First-principles data

The (0001) surface of hexagonal VSi2 (film thickness 4.2 Å) was studied in PBEsol, where its density of states N(E) averaged over approximately EF ± 0.2 eV equals 0.781 states/eV per atom. Within RPBE, the (10-10) surface of WN (space group P63mc) (10.0 Å film) (remark: doubtful: it includes the strain energy of another functional's geometry) is found to have a surface energy γ of 0.6 J/m². A sheet of Mo3Se4S2 was studied in PBEsol, where its EA equals 4.0 eV. Ag4Br3Cl (space group Pm-3m) was studied in PBEsol, where its calculated band-gap energy equals 0.5 eV.